amorphous In-Zn oxide (In:Zn = 1:2), Zn atom (bonded to 4 O; 3.98 Å from the defect) at an O vacancy (charge 0; the missing O was bonded to 1 In and 3 Zn; nearest metals In at 1.9 Å, Zn at 2.0 Å, Zn at 2.5 Å, Zn at 2.6 Å and Zn at 3.3 Å) by r2SCAN meta-GGA (remark: not checked against measurements; a learned potential made the glass; the structure isn't a minimum in HSE06; includes a lasting rearrangement of the glass; with the core hole its sign may differ) → initial-state contribution to the Zn 1s binding energy shift from the average over Zn atoms in the defect-free film 0.01 eV, change in the atom's initial-state Zn 1s binding energy on introducing the defect 0.00 eV
Mo2N (I41/amd), free-standing 0.75 nm thick (101) film, 12 atomic layers, both faces Mo-terminated and cut 0.94 Å above the next Mo/N layer, 300 K, current along [010] by RPBE on rescaled r2SCAN geometries (remark: not checked against measurements) → ballistic conductance per unit width for a Fermi level shift of -0.2 eV 5.58 G₀/nm, ballistic conductance per unit width for a Fermi level shift of -0.1 eV 5.31 G₀/nm, ballistic conductance per unit width for a Fermi level shift of +0.1 eV 4.05 G₀/nm, ballistic conductance per unit width for a Fermi level shift of +0.2 eV 3.66 G₀/nm
gas-phase dissociation P(vinyl)⁻ (rearranged) → P + C2H3⁻ by ωB97M-V//ωB97X-D3(BJ) (remark: not checked against measurements) → E<sub>diss</sub> at 0 K 3.75 eV
HfAl<sub>2</sub>O<sub>5</sub> glass, reaction Hf-O + HF → Hf-F + H-O of one molecule with one Hf-O bond, a single bond of length 2.01 Å selected for low TS energy, target Hf bound to 6 O, departing O bound to 2 Al plus 1 Hf at 107° and 136° from the bond by PBE0-D3(BJ) on r2SCAN+rVV10 geometries (remark: the same calculation in r2SCAN+rVV10 missed its lab check on reaction energies; a learned potential made the glass; other bonds change too; the search is unsure in glasses with a metal; the molecule falls apart with no barrier; the attacked bond doesn't fully break) → net reaction energy E<sub>rxn</sub> (reference: molecule in vacuum and empty glass matrix, negative values favorable) -0.12 eV